The reaction Mo(NtBu)2(NMe2)* + H2 → MoH(NtBu)(NHtBu)(NMe2)* on surface product of (t-BuN)2Mo(NMe2)2 + O-H* → O-Mo(N-t-Bu)2(NMe2)* + NHMe2 on a-SiO2 with 4.1 OH sites per square nanometer (cell footprint 1.45 nm², gas pressure set to 10 Pa) was studied in transition-state theory on HSE06-D3(BJ)//r2SCAN+rVV10 (remark: not checked against measurements; one patch of a glass that a learned potential made; the product can fall back, so it assumes a further step that takes 1 s; the slab has a lower form; with estimated vibrations), where its log10 of the net rate per site in s⁻¹ at 150 °C, ignoring competing reactions equals -15.2, its log10 of the net rate per site in s⁻¹ at 250 °C, ignoring competing reactions equals -14.4, its log10 of the net rate per site in s⁻¹ at 350 °C, ignoring competing reactions equals -13.9 and its log10 of the net rate per site in s⁻¹ at 450 °C, ignoring competing reactions equals -13.6.